First-principles data

r2SCAN gives Ti8Ru3Ag (space group P4/mmm, No. 123) a formation energy of -0.43 eV/atom. PBEsol gives Y4Hf3Ge3O18 (space group Cm, No. 8) a formation energy of -2.96 eV/atom. SevenNet-0 (machine-learned potential) gives InAl4N2Sb3 (space group R3m, No. 160) (remark: doubtful: it relaxed to a cell whose proportions differ from the given one's by over 8%) a formation energy of -0.07 eV/atom. r2SCAN gives YAgAl (space group Pnma) a formation energy of -0.47 eV/atom. rSCAN predicts that zirconium digermanide (space group P6/mmm, No. 191) has a formation energy of -0.10 eV/atom. PBEsol gives Ba5Bi2OSe (space group P4/mmm, No. 123) a formation energy of -1.55 eV/atom. HSE06 gives Mg2Zn2SeTe3 (space group P-4m2, No. 115) a formation energy of -0.85 eV/atom. r2SCAN gives Ir2Pb (space group Pnma, No. 62) a formation energy of 0.51 eV/atom. PBEsol gives MnFe3Al2 (space group P-3m1, No. 164) (remark: doubtful) a formation energy of -0.26 eV/atom. r2SCAN predicts that CaCu3InS4 (space group Ama2, No. 40) has a formation energy of -0.83 eV/atom. MACE-MPA-0 (machine-learned potential) predicts that Hg5Cu3 (space group P4/mmm, No. 123) has a formation energy of 0.20 eV/atom. PBEsol predicts that Ba2SnTiO6 (space group P4/mmm, No. 123) (initial symmetry Pmm2) has a formation energy of -2.76 eV/atom.